Computed values

Compound	Symmetry	Functional	Result
VS2	Pa-3	PBEsol+DMFT	long-time d-shell moment in the paramagnet (maximum over sites) 2.928 μB; largest instantaneous d-electron local moment 3.106 μB
TiPtS3Te	P3m1	BEEF-vdW	atomic volume 23.2 Å³ per atom